DFT results

formula  symmetry  system  functional  remark  relaxation energy (charge +2, from the geometry of charge +1) [eV]  Huang Rhys factor (charge +2, from the geometry of charge +1)  effective phonon energy (charge +2, along the +2/+1 configuration coordinate) [meV]  relaxation energy (charge +1, from the geometry of charge +2) [eV]  Huang Rhys factor (charge +1, from the geometry of charge +2)  effective phonon energy (charge +1, along the +2/+1 configuration coordinate) [meV]
monoclinic HfO2  P21/c  Pd on Hf's site, net spin 2 μB at charge +2 and 1 μB at charge +1  HISS  such values missed their lab check  1.14  39  24  1.09  35  25